{"formula": "amorphous SiO₂ with 4.1 OH/nm²", "case": "FC6H4NH2 adsorbed, 1.45 nm² supercell, gas pressure 10 Pa", "xc": "transition-state theory on rev-vdW-DF2//r2SCAN+rVV10", "remark": "not checked against measurements; one patch of a glass that a learned potential made; the slab has a lower form", "log10 of the fractional coverage of physisorbed or chemisorbed intact molecules in equilibrium with the gas at 250 °C, not counting reactions": -4.6}